Compound, Symmetry, Case, Functional, Remark, Result
bare Ir(111), -, "band of the Ir-F stretch of F bonded to Ir (one mode per cell) at the reacting site before the step F* + H* → HF (earlier: HF dissociates at a bond to H), 1.0 nm² cell", rev-vdW-DF2, -, average bond length for the stretching mode 1.968 Å
aqueous cleavage of the Si-O bond in Si(OH)F2-OH by H2O with help from H3PO4, -, "3 further explicit waters, etchant at 1 mol/L, associative path", ωB97M-V/SMD//B3LYP-D4, this method missed its lab check, E_el(product complex) − E_el(separated reactants) -45.1 kJ/mol
CH3CH2OH on Me-amd-precovered Rh(111) (2.5 Me-amd/nm²), -, "1.57 nm² cell, Me-amd: N,N'-dimethylacetamidinate", optB88-vdW//rev-vdW-DF2, the same calculation in rev-vdW-DF2 missed its lab check on clean surfaces, energy of adsorption (negative = exothermic) -0.96 eV
"hydroxyl-terminated α-Al2O3(0001), 15.3 bridging OH per nm²", -, "reaction O-H* + Cu(hfac)2 → O-Cu(hfac)* + Hhfac (first ligand exchange), 1.37 nm² cell", RPBE//r²SCAN+rVV10, not checked against measurements, "binding energy before reaction (negative if bound) 0.69 eV; reaction energy with both reactants and products at infinite separation 1.35 eV; energy of reaction from isolated reactants to isolated products, at the best site identified 1.22 eV; reaction energy ΔE, separated reactants → adsorbed products (before desorption) 1.69 eV; desorption energy of the gaseous product -0.34 eV"
MgZn7Se8, F-43m, "Ba on Mg's site, an ordered alloy", DD-RSH-CAM, -, (+1/0) thermodynamic transition level above the valence band edge 0.53 eV; (+1/0) thermodynamic transition level below the conduction band edge 2.67 eV
(11-20) surface of α-AlF3, -, "ligand transfer F* + Si(CH3)4 → CH3* + SiF(CH3)3, which hands CH3 to a top Al atom (originally bonded to 5 F), 1.39 nm² cell", RPBE//r²SCAN+rVV10, r2SCAN+rVV10 missed its lab check on barriers; a more strongly bound state lies off this path, "highest overall barrier between any state and a later state, with the desorption step counted 1.64 eV"
(001) face of bare monoclinic HfO2, -, "ordered monolayer of the carboxylic acid C7HF5O2 (R-COOH → RCOO* + H*, R = pentafluorophenyl, H* on a surface anion), 3.79 molecules per nm², 2 per cell", BEEF-vdW on rev-vdW-DF2 geometries, this kind of calculation missed its lab check; such changes were mostly too negative; the surface may rebuild to a lower form; includes a rearrangement of the surface, "work function shift ΔΦ on coating (vacuum-level step, excluding band bending) -0.75 eV"
zinc blende ZnSe, -, "silicon dopant on a zinc site, charge +2, no free-carrier scattering, 1e20 defects/cm³", r²SCAN + T-matrix and Boltzmann transport, this method missed its lab check on dopants that give free carriers; the defect's scattering is probably a little low, average inverse relaxation time for phonon-defect scattering at 0.5 THz (force-constant change ΔK only) 0.023 ns⁻¹; average inverse relaxation time for phonon-defect scattering at 1 THz (force-constant change ΔK only) 0.45 ns⁻¹; average inverse relaxation time for phonon-defect scattering at 1.5 THz (force-constant change ΔK only) 8.1 ns⁻¹; average inverse relaxation time for phonon-defect scattering at 2 THz (force-constant change ΔK only) 65 ns⁻¹; average inverse relaxation time for phonon-defect scattering at 3 THz (force-constant change ΔK only) 54 ns⁻¹
"Si nitride Si-N bond cleavage by HF2⁻ (Si(NHSiH3)2(NH2)-NHSiH3 cluster, aqueous phase)", -, "3 further explicit waters, etchant at 1 mol/L, associative path", ωB97M-V/C-PCM//B3LYP-D4, this method missed its lab check, "relative Gibbs energy of intermediate 3 (adduct, 25 °C, separated reactants = 0) 56.0 kJ/mol; ΔG_IM4 relative to the sum of the isolated reactants (adduct, T = 25 °C) 27.0 kJ/mol"
reaction MoCp2Cl2* → Mo(cyclo[CCHCHCHCH])CpCl2* + H* on Mo(110) precovered with 5.7 CH3 per nm², -, 1.75 nm² cell, RPBE//rev-vdW-DF2, any barrier to entering the layer is left out, transition-state energy referenced to the vapor-phase reactant 1.67 eV
diamond (C), -, "complex formed by substitutional nitrogen and substitutional beryllium, charge +1, spin 1, about C3v symmetry, nucleus: C with 4 C at 1.54 to 1.55 Å, 2.43 Å from the atom with the most spin, mean of 6 alike", DD-PBE0 on HSE06 geometries, -, isotropic ¹³C hyperfine coupling constant 5.97 MHz; axial component b of the carbon-13 hyperfine tensor (A∥ = a + 2b) 2.42 MHz; spin density integrated over the atom's Voronoi cell 0.034 electrons
(0001) face of beta-Si3N4 carrying 6.0 NH2 sites and 6.0 NH sites per nm², -, "band of the antisymmetric N-H stretch of NH2 bonded to Hf (one mode per cell) at the reacting site before the step N-HfCl2(NH2)* + NH3 → N-HfCl(NH2)2* + HCl (earlier: HfCl4 binds at N-H and loses Cl as HCl, then NH3 replaces the grafted group's Cl with NH2, releasing HCl), 1.5 nm² cell", rev-vdW-DF2, such values missed their lab check in r2SCAN+rVV10, harmonic normal-mode frequency 3420 cm⁻¹
"silanol-terminated SiO2 (α-cristobalite, (101) face) with 4.9 single ≡Si–OH sites per nm²", -, "C atom (bonded to 3 H and C; one of 10 alike) of intact adsorbed bis(N,N'-diisopropylacetamidinato)magnesium, coverage 0.61 per nm²", PBEsol ΔSCF on r²SCAN+rVV10 geometries, "not checked against measurements; at best metastable, as a reacted form is lower", "core-level C 1s binding-energy shift (relative to C bonded to 3 H and C in gaseous Mg(iPr-amd)2, a mean over 10 such atoms) -0.06 eV"
gaseous Mg(NMe2), -, name: (dimethylamido)magnesium, binary-encounter-Bethe (BEB) theory on G0W0 levels//ωB97X-D3(BJ), this method missed its lab check, peak value of the total electron ionisation cross-section Q_ion 12.8 Å²
non-crystalline Ga2O3, -, "Ga atom (neighbours O at 1.86, 1.96, 1.98 and 2.14 Å; H at 1.62 Å; nearest metal Ga at 3.07 Å; 1.62 Å from the defect) at interstitial H (charge -1; as H on metal; nearest metals Ga at 1.6 Å, Ga at 1.9 Å, Ga at 2.9 Å, Ga at 3.0 Å and Ga at 3.4 Å)", LAK on r²SCAN geometries, such values missed their lab check; a learned potential made the glass; usually not the lowest form at this charge; includes a lasting rearrangement of the glass, quadrupole interaction constant C_Q of the ⁷¹Ga nucleus -31.5 MHz; quadrupolar asymmetry parameter η_Q 0.78
reaction of AlH(C2H5)2 with H2 to form AlH2(C2H5) and C2H6 in the gas phase, -, -, transition-state theory with Eckart tunneling on r²SCAN-D4//ωB97X-D3(BJ), the same calculation in ωB97M-V missed its lab check on rates, log10(k_∞/cm³ molecule⁻¹ s⁻¹) at 100 °C -23.7; log10(k_∞/cm³ molecule⁻¹ s⁻¹) at 200 °C -21.4; log10(k_∞/cm³ molecule⁻¹ s⁻¹) at 300 °C -19.8; log10(k_∞/cm³ molecule⁻¹ s⁻¹) at 400 °C -18.7